Calculated properties

[r2SCAN meta-GGA] Mo at the Σ13 (31-40)[0001] STGB in hcp Ru, preferred segregation site, areal solute density 1/0.83 nm⁻²: shortest Mo-Ru distance from the solute = 2.67 Å, Bader charge of the Mo solute = 0.81 e, Hirshfeld magnetic moment of the Mo solute = 0.00 μB, Voronoi volume of the Mo solute = 16.1 Å³